DFT results

formula	system	functional	remark	Φn (P pointing away from the interface) [eV]	EC − EF at the interface that the polarisation points towards [eV]	hole injection barrier at the electrode from which the polarization points away [eV]	hole barrier Φh at the interface with positive bound polarization charge [eV]
ferroelectric orthorhombic (Pca2_1) ZrO₂(111) sandwiched between short-circuited Al(111) electrodes	6 cation layers thick, fcc Al strained to match the film, abrupt interfaces, single domain, polarization referenced to cubic fluorite	r2SCAN+rVV10	the same calculation in HSE06 missed its lab check	0.88	0.99	3.53	3.41
T-phase (P4mm) PbTiO₃ (001) layer between two grounded Pt (001) contacts	16 cation planes thick, ending in TiO2 below and PbO above, fcc Pt strained to fit the film, abrupt single-domain model, polarized toward the top interface	PBEsol with a finer k-mesh on r2SCAN+rVV10 geometries	the same calculation in HSE06 missed its lab check	0.80	0.74	0.90	0.96
short-circuited thin-film capacitor of (001)-oriented P4mm BaTiO₃ contacted by the SrO planes of two SrRuO₃(001) electrodes	17 cation planes thick, ending in TiO2, cubic perovskite SrRuO3 strained to fit the film, abrupt single-domain model, with Al in place of all the outermost cations at its top interface, polarized toward the top interface	TASK on r2SCAN+rVV10 geometries	the same calculation in HSE06 missed its lab check; sensitive to spin	1.57	1.66	1.05	0.96
T-phase (P4mm) PbZr₀.₅Ti₀.₅O₃ (001) layer between two grounded Ag (001) contacts	17 cation planes thick, ending in PbO, ordered alloy, fcc Ag strained to fit the film, single domain	PBEsol with a finer k-mesh on r2SCAN+rVV10 geometries	the same calculation in HSE06 missed its lab check; an interface reacted	1.35	1.00	1.04	1.39
a shorted capacitor of polar (Pca21) Hf0.5Zr0.5O2 (111) between Ru(0001) electrodes	6 cation planes thick, ordered alloy, hcp Ru strained to fit the film, abrupt single-domain model, polarization counted from cubic fluorite, with 1/2 N added for each outermost cation at its top interface, polarized toward the top interface	HSE06 band edges on the r2SCAN+rVV10 line-up	this method missed its lab check	2.29	2.59	3.46	3.17
ferroelectric orthorhombic (Pca2_1) ZrO₂(111) sandwiched between short-circuited Ir(111) electrodes	6 cation layers thick, fcc Ir strained to match the film, abrupt interfaces, single domain, polarization referenced to cubic fluorite	PBEsol with a finer k-mesh on r2SCAN+rVV10 geometries	the same calculation in HSE06 missed its lab check	1.60	1.78	2.21	2.03
ferroelectric orthorhombic (Pca2_1) ZrO₂(111) sandwiched between short-circuited Rh(111) electrodes	6 cation layers thick, fcc Rh strained to match the film, abrupt interfaces, single domain, polarization referenced to cubic fluorite	LDA on r2SCAN+rVV10 geometries	the same calculation in HSE06 missed its lab check	1.59	1.69	2.19	2.08
T-phase (P4mm) KNbO₃ (001) layer between two grounded Al (001) contacts	16 cation planes thick, ending in NbO2 below and KO above, fcc Al strained to fit the film, abrupt single-domain model, polarized toward the top interface	PBEsol on r2SCAN+rVV10 geometries	the same calculation in HSE06 missed its lab check; an electrode reconstructed; sensitive to the k-mesh; carriers spilled into the film in r2SCAN+rVV10, so barriers and fields reflect a pinned band edge, not the interface	-0.45	-0.36	1.99	1.91
a shorted capacitor of polar (Pca21) ZrO2 (001) between Mo(110) electrodes	6 cation planes thick, bcc Mo strained to fit the film, abrupt single-domain model, polarization counted from cubic fluorite	PBEsol on r2SCAN+rVV10 geometries	the same calculation in HSE06 missed its lab check; the film is so thin that its interfaces distort its middle	1.18	1.08	2.70	2.80
a shorted capacitor of polar (Pca21) Hf0.5Zr0.5O2 (001) between Mo(110) electrodes	8 cation planes thick, ordered alloy, bcc Mo strained to fit the film, abrupt single-domain model, polarization counted from cubic fluorite, with Nb in place of all the outermost cations and 1/2 O added for each outermost cation at its top interface, polarized away from the top interface	TASK on r2SCAN+rVV10 geometries	the same calculation in HSE06 missed its lab check	2.46	1.77	2.89	3.57
parallel-plate capacitor of wurtzite-type GaN(0001) with both Ag(111) plates grounded	8 cation layers thick, fcc Ag strained to match the film, abrupt interfaces, single domain	RPBE on r2SCAN+rVV10 geometries	the same calculation in HSE06 missed its lab check; in GaN, electron barriers came out too high and hole barriers too low	1.62	0.80	0.43	1.25
a shorted capacitor of tetragonal (P4mm) PbTiO3 (001) between VO2-ended SrVO3(001) electrodes	17 cation planes thick, ending in PbO, cubic perovskite SrVO3 strained to fit the film, abrupt single-domain model	PBEsol with a finer k-mesh on r2SCAN+rVV10 geometries	the same calculation in HSE06 missed its lab check; carriers spilled into the film in r2SCAN+rVV10, so barriers and fields reflect a pinned band edge, not the interface	0.60	-0.33	1.05	1.98
wurtzite-type Al₀.₆₇Sc₀.₃₃N(0001) capacitor with Ti-terminated TiC(111) electrodes at zero bias	ferroelectric: 8 cation layers, single domain, ordering: zigzag minority-cation chains, electrodes: rock-salt TiC strained to the ferroelectric, interfaces: abrupt	RPBE on r2SCAN+rVV10 geometries	the same calculation in HSE06 missed its lab check; the electrode is strained by up to 7.1%; a band edge is near the Fermi level in r2SCAN+rVV10, so carriers may spill into the film	0.56	0.16	2.31	2.71
a shorted capacitor of polar (Pca21) Hf0.5Zr0.5O2 (001) between Ti-ended TiN(111) electrodes	8 cation planes thick, ordered alloy, rock-salt TiN strained to fit the film, abrupt single-domain model, polarization counted from cubic fluorite, with 1/6 O removed for each outermost cation at its top interface, polarized toward the top interface	r2SCAN+rVV10	the same calculation in HSE06 missed its lab check; a band edge is near the Fermi level in r2SCAN+rVV10, so carriers may spill into the film	0.85	0.29	3.74	4.30
parallel-plate capacitor of wurtzite-type Al₀.₆₇Sc₀.₃₃N(0001) with both Pt(111) plates grounded	8 cation planes thick, ordered alloy with zigzag chains of the rarer cation, fcc Pt strained to fit the film, abrupt single-domain model, with 1/3 H added for each outermost cation at its top interface, polarized away from the top interface	PBEsol with a finer k-mesh on r2SCAN+rVV10 geometries	the same calculation in HSE06 missed its lab check	1.69	1.84	1.17	1.02
T-phase (P4mm) BaTiO₃ (001) layer between two grounded Au (001) contacts	17 cation planes thick, ending in TiO2, fcc Au strained to fit the film, abrupt single-domain model	TASK on r2SCAN+rVV10 geometries	the same calculation in HSE06 missed its lab check; sensitive to the k-mesh; carriers spilled into the film in r2SCAN+rVV10, so barriers and fields reflect a pinned band edge, not the interface	-0.03	-0.25	2.63	2.84
a shorted capacitor of tetragonal (P4mm) PbTiO3 (001) between TiN(001) electrodes	16 cation planes thick, ending in TiO2 below and PbO above, rock-salt TiN strained to fit the film, abrupt single-domain model, polarized toward the top interface	RPBE on r2SCAN+rVV10 geometries	the same calculation in HSE06 missed its lab check; the electrode is strained by up to 8.1%; sensitive to the k-mesh; carriers spilled into the film in r2SCAN+rVV10, so barriers and fields reflect a pinned band edge, not the interface	-0.05	-0.23	1.81	1.99
wurtzite-type AlN(0001) capacitor with Hf-terminated HfN(111) electrodes at zero bias	tFE = 8 cation layers, HfN (rock salt) strained to the FE, abrupt interfaces, single domain	LDA on r2SCAN+rVV10 geometries	the same calculation in HSE06 missed its lab check	0.45	1.99	3.91	2.37
orthorhombic (Pca2_1) Hf₀.₅Zr₀.₅O₂(001) ferroelectric capacitor with W(110) electrodes at zero bias	8 cation planes thick, ordered alloy, bcc W strained to fit the film, abrupt single-domain model, polarization counted from cubic fluorite, with 1/2 O removed and 1/2 N added for each outermost cation at its top interface, polarized toward the top interface	PBEsol with a finer k-mesh on r2SCAN+rVV10 geometries	the same calculation in HSE06 missed its lab check	1.28	1.02	2.76	3.02
wurtzite-type Al₀.₆₇Sc₀.₃₃N(0001) capacitor with Ti-terminated TiN(111) electrodes at zero bias	8 cation planes thick, ordered alloy with zigzag chains of the rarer cation, rock-salt TiN strained to fit the film, abrupt single-domain model, with 1/3 N removed for each outermost cation at its top interface, polarized away from the top interface	PBEsol with a finer k-mesh on r2SCAN+rVV10 geometries	the same calculation in HSE06 missed its lab check; the electrode is strained by up to 5.6%; a band edge may be pinned at the Fermi level	0.26	1.54	2.64	1.36
a shorted capacitor of tetragonal (P4mm) BaTiO3 (001) between IrO2-ended SrIrO3(001) electrodes	17 cation planes thick, ending in BaO, cubic perovskite SrIrO3 strained to fit the film, abrupt single-domain model	LDA on r2SCAN+rVV10 geometries	the same calculation in HSE06 missed its lab check; a band edge is near the Fermi level in r2SCAN+rVV10, so carriers may spill into the film	0.63	-0.06	1.12	1.82
a shorted capacitor of wurtzite GaN (0001) between RuAl(110) electrodes	8 cation planes thick, CsCl-type RuAl strained to fit the film, abrupt single-domain model	PBEsol with a finer k-mesh on r2SCAN+rVV10 geometries	the same calculation in HSE06 missed its lab check; the electrode is strained by up to 7.6%; in GaN, electron barriers came out too high and hole barriers too low	0.66	1.01	1.25	0.90
a shorted capacitor of polar (Pca21) ZrO2 (001) between WSi2(110) electrodes	8 cation planes thick, tetragonal WSi2 strained to fit the film, abrupt single-domain model, polarization counted from cubic fluorite	LDA on r2SCAN+rVV10 geometries	the same calculation in HSE06 missed its lab check; the electrode is strained by up to 7.2%	1.09	1.71	2.73	2.11
ferroelectric orthorhombic (Pca2_1) Hf₀.₅Zr₀.₅O₂(111) sandwiched between short-circuited Ag(111) electrodes	idealized single-domain stack with sharp interfaces, ordered alloy film of 6 cation planes, its in-plane lattice imposed on cubic close-packed Ag, polarization taken as the change from cubic fluorite	LDA on r2SCAN+rVV10 geometries	the same calculation in HSE06 missed its lab check; the electrode is strained by up to 6.6%; an electrode reconstructed	1.43	0.78	2.54	3.19